First-principles data

BeO (F-43m), +3% biaxial strain in the (001) plane, other dimensions held / r²SCAN / ΔE vs. the undeformed cell 17.69 meV atom⁻¹ / mean biaxial stress (tension positive) 13.55 GPa
L12 Pt3Ag, ε_biax = +2.4% in the (001) plane / vdW-DF3-opt2 (remark: doubtful) / ΔE vs. the undeformed cell 9.057 meV atom⁻¹
BeHg4Se5 (I-4), +1% biaxial strain in the (001) plane / r²SCAN / ΔE vs. the undeformed cell 0.821 meV atom⁻¹ / mean biaxial stress (tension positive) 0.497 GPa
Be6S5O (#157), ε_biax = -0.8% in the (0001) plane / r2SCAN+D3(BJ) / ΔE vs. the undeformed cell 1.436 meV atom⁻¹ / mean biaxial stress (tension positive) -2.292 GPa
Ag2PbBr4 (C2/m), -0.75% biaxial strain in the (010) plane / GGA-PBEsol (remark: doubtful) / ΔE vs. the undeformed cell 0.222 meV atom⁻¹
Pd2In3 (#164), ε_biax = -1.6% in the (0001) plane / PET-OMat-S (machine-learned potential) / ΔE vs. the undeformed cell 4.580 meV atom⁻¹ / mean biaxial stress (tension positive) -2.253 GPa
Ca6ZrSe8 (#225), ε_biax = -2.4% in the (111) plane / PET-OMat-S (machine-learned potential) / ΔE vs. the undeformed cell 8.331 meV atom⁻¹ / mean biaxial stress (tension positive) -2.069 GPa
wurtzite ZnO (#186), shear strain of +4.5% between the [0001] and [1-100] directions / PBEsol+D3 / ΔE vs. the undeformed cell 1.731 meV atom⁻¹ / shear stress τ 1.022 GPa
Mo2Ag2Cu (#107), uniaxial ε_[001] = +2.4%, ε⊥ = 0 / EAM (force field) (remark: doubtful: it relaxed to a cell whose proportions differ from the given one's by over 8%) / ΔE vs. the undeformed cell 4.251 meV atom⁻¹ / uniaxial stress (tension positive) 3.444 GPa
Cu2O (#224), shear strain of +3% between the [110] and [001] directions / rigid-ion Morse (force field) / ΔE vs. the undeformed cell 0.722 meV atom⁻¹ / shear stress τ 0.599 GPa
K2CaCdSb2 (#115), +2.4% uniaxial strain parallel to [100] / r2SCAN+rVV10+SOC / ΔE vs. the undeformed cell 2.658 meV atom⁻¹ / uniaxial stress (tension positive) 1.034 GPa
α-PbO2-type GeO2 (#60), shear strain of +5.4% between the [001] and [010] directions / GGA-PBEsol / ΔE vs. the undeformed cell 10.42 meV atom⁻¹ / shear stress τ 6.666 GPa
CdHgZn2Se4 (#111), shear strain of +4.5% between the [110] and [001] directions / MS-B86bl / ΔE vs. the undeformed cell 4.107 meV atom⁻¹ / shear stress τ 1.277 GPa
Ga4AsPSb2 (#82), +1% uniaxial strain parallel to [100] / r²SCAN / ΔE vs. the undeformed cell 0.619 meV atom⁻¹ / uniaxial stress (tension positive) 0.803 GPa
CdSnP2 chalcopyrite, shear strain of +2.25% between the [001] and [100] directions / r²SCAN / ΔE vs. the undeformed cell 1.736 meV atom⁻¹ / shear stress τ 0.969 GPa
CdI2-type SiS2 (#164), +0.75% uniaxial strain parallel to [11-20] / PBEsol+D3 / ΔE vs. the undeformed cell 0.509 meV atom⁻¹ / uniaxial stress (tension positive) 1.469 GPa